* reaction Mo(CH2CHCH2)Cp(CO)2* → Mo(CH2CHCH2)Cp(CO)* + CO* on Mo(321) precovered with 10.8 O per nm², supercell area of 1.67 nm²: RPBE//rev-vdW-DF2 (remark: an adsorbed state may be short-lived; it may split as it lands; the barrier may be far too high, as the path may not begin at the reactant's lowest pose; the saddle has no imaginary mode on a rigid slab; the reactant is unbound in this method, so this means little) activation barrier from the adsorbed reactant 3.25 eV
* monoclinic HfO2 (space group P21/c), Nb on Hf's site next to interstitial F, charge -2, spin 1, about C1 symmetry, nucleus: Hf with 7 O at 2.03 to 2.35 Å and 1 F at 2.27 Å, 3.38 Å from the atom with the most spin: r²SCAN on HSE06 geometries (remark: hardly checked against measurements for such a metal; the isotropic part lacks core polarization) isotropic ¹⁷⁷Hf hyperfine coupling a 4.67 MHz, axial ¹⁷⁷Hf hyperfine coupling b (A∥ = a + 2b) -0.14 MHz